HSEsol run on trigonal GeHg2SnO5 in P3m1 finished: calculated band gap = 0.00 eV
GW (G0W0 from PBE) run on hexagonal BiTeF in P63mc finished: calculated band gap = 1.51 eV
vdW-DF2 run on orthorhombic SnBaS3 in Imma finished: calculated band gap = 0.00 eV
r2SCAN run on monoclinic Pb8C5Ge3 in Pm, external pressure of 10 GPa finished: calculated band gap = 0.00 eV